{"formula": "trigonal BiSnSbO₆", "sg": "P312", "case": "H interstitial defect (Hᵢ), growth conditions giving the lowest defect formation energy", "xc": "r2SCAN with HSE06 band edges", "formation energy E_f of the defect with charge +1 for a Fermi level at the top of the valence band [eV]": -1.52, "formation energy E_f of the defect with charge -1 for a Fermi level at the top of the valence band [eV]": 4.41}